DFT results

Compound  System  Functional  Remark  Result
amorphous In-Ga-Zn-O (In:Ga:Zn = 1:1:2)  In atom (neighbours O at 2.08, 2.12, 2.16 and 2.19 Å; nearest metal Zn at 3.30 Å; 2.06 Å from the defect) at an O vacancy with one H 4.3 Å away (charge 0; as H on metal; the missing O was bonded to 2 In and 2 Zn; the metals nearest to the vacant site are Zn at 1.9 Å, In at 2.1 Å, Zn at 2.2 Å, Zn at 2.6 Å and Zn at 3.2 Å)  LAK on r2SCAN geometries  a learned potential made the glass; it may ionize in a larger cell; this form is never the stable one in HSE06  integrated s spin density within the atom's PAW sphere 0.042 electrons; p component of the local spin magnetization in the PAW sphere 0.022 electrons; d component of the site-projected spin magnetisation (PAW sphere) 0.005 electrons
amorphous InGaZnO$_{4}$  In atom (neighbours O at 2.09, 2.12, 2.14 and 2.20 Å; nearest metal Zn at 3.14 Å; 1.98 Å from the defect) at an O vacancy holding one H (charge 0; as H on metal; the missing O was bonded to 2 In and 1 Zn; nearest metals In at 2.0 Å, In at 2.0 Å, Zn at 2.2 Å, Ga at 2.9 Å and Ga at 3.0 Å)  LAK on r2SCAN geometries  a learned potential made the glass; it may ionize in a larger cell; this form is never the stable one in HSE06  integrated s spin density within the atom's PAW sphere 0.046 electrons; p component of the local spin magnetization in the PAW sphere 0.035 electrons; d component of the site-projected spin magnetisation (PAW sphere) 0.011 electrons
amorphous In-Ga-Zn-O (In:Ga:Zn = 1:1:4)  O atom (neighbours Zn at 1.89 Å (which has 3 O), Zn at 1.99 Å (4 O), In at 2.22 Å (4 O), In at 2.35 Å (6 O); 2.11 Å from the defect) at an O vacancy with one H 3.6 Å away (charge 0; as H on metal; the missing O was bonded to 2 In and 2 Zn; the metals nearest to the vacant site are In at 1.9 Å, In at 2.2 Å, Zn at 2.3 Å, Zn at 2.5 Å and In at 3.5 Å)  LAK on r2SCAN geometries  a learned potential made the glass; it may ionize in a larger cell; this form is never the stable one in HSE06  integrated s spin density within the atom's PAW sphere 0.005 electrons; p component of the local spin magnetization in the PAW sphere 0.066 electrons
a-GaZnO (Ga:Zn = 2:1)  Ga atom (neighbours O at 1.81, 1.83, 1.84 and 1.89 Å; nearest metal Ga at 3.01 Å; 4.98 Å from the defect) at an O vacancy holding one H (charge 0; as H on metal; the missing O was bonded to 2 Ga and 1 Zn; nearest metals Ga at 1.7 Å, Ga at 1.9 Å, Zn at 2.0 Å, Zn at 3.1 Å and Ga at 3.3 Å)  r²SCAN  a learned potential made the glass; it may ionize in a larger cell; this form is never the stable one in HSE06  integrated s spin density within the atom's PAW sphere 0.009 electrons; p component of the local spin magnetization in the PAW sphere 0.005 electrons; d component of the site-projected spin magnetisation (PAW sphere) 0.001 electrons
amorphous In-Ga-Zn oxide (In:Ga:Zn = 4:2:3)  O atom (neighbours Ga at 1.93 Å (which has 4 O), In at 2.10 Å (3 O), In at 2.10 Å (5 O), Zn at 2.30 Å (5 O); 3.19 Å from the defect) at an O vacancy holding one H (charge 0; as H on metal; the missing O was bonded to 3 In and 1 Zn; nearest metals In at 1.9 Å, In at 2.4 Å, Zn at 2.5 Å, In at 2.6 Å and Zn at 3.6 Å)  HSE06 on r2SCAN geometries  a learned potential made the glass; it may ionize in a larger cell; this form is never the stable one in HSE06  integrated s spin density within the atom's PAW sphere 0.008 electrons; p component of the local spin magnetization in the PAW sphere 0.049 electrons
amorphous In-Ga-Zn oxide (In:Ga:Zn = 1:3:6)  O atom (neighbours Zn at 1.83 Å (which has 2 O), Zn at 1.91 Å (4 O), Zn at 1.96 Å (4 O); 3.29 Å from the defect) at an O vacancy holding one H (charge 0; as H on metal; the missing O was bonded to 2 Ga and 2 Zn; nearest metals Zn at 2.0 Å, Zn at 2.1 Å, Ga at 2.1 Å, Ga at 2.3 Å and Zn at 3.1 Å)  LAK on r2SCAN geometries  a learned potential made the glass; this form is never the stable one in HSE06  integrated s spin density within the atom's PAW sphere 0.003 electrons; p component of the local spin magnetization in the PAW sphere 0.061 electrons
a-GaZnO (Ga:Zn = 5:1)  Ga atom (neighbours O at 1.78, 1.85, 1.86 and 1.88 Å; nearest metal Ga at 3.05 Å; 2.3 Å from the defect) at an O vacancy with two H 3.8 and 4.0 Å away (charge +1; as unbonded H and H on metal; the missing O was bonded to 3 Ga; the metals nearest to the vacant site are Ga at 1.7 Å, Ga at 2.1 Å, Ga at 2.5 Å, Ga at 3.0 Å and Ga at 3.4 Å)  r²SCAN  a learned potential made the glass; this form is never the stable one in HSE06  integrated s spin density within the atom's PAW sphere -0.006 electrons; p component of the local spin magnetization in the PAW sphere -0.006 electrons; d component of the site-projected spin magnetisation (PAW sphere) 0.006 electrons
amorphous In-Ga-Zn oxide (In:Ga:Zn = 10:1:1)  O atom (neighbours In at 2.08 Å (which has 5 O), In at 2.19 Å (5 O), In at 2.22 Å (4 O), In at 2.43 Å (5 O); 3.19 Å from the defect) at an O vacancy (charge +1; the missing O was bonded to 2 In and 1 Ga; nearest metals In at 1.8 Å, In at 2.2 Å, Ga at 2.8 Å, In at 3.2 Å and In at 3.5 Å)  r²SCAN  a learned potential made the glass; it may ionize in a larger cell; this form is never the stable one in HSE06  integrated s spin density within the atom's PAW sphere 0.007 electrons; p component of the local spin magnetization in the PAW sphere 0.077 electrons